DFT results

AuGa2 in Fm-3m
functional: r²SCAN
luminous transmittance in daylight (10 nm film): 16 %
difference in %R between polarizations (λ = 633 nm): 0 points
⟨ε_2^inter⟩ (λ = 800–2500 nm): 29.3
⟨σ_abs⟩/V over the 700–1350 nm band for a small sphere in H₂O: 4.1 μm² per μm³
⟨σ_abs⟩/V over the 400–700 nm band for a small sphere in H₂O: 9.3 μm² per μm³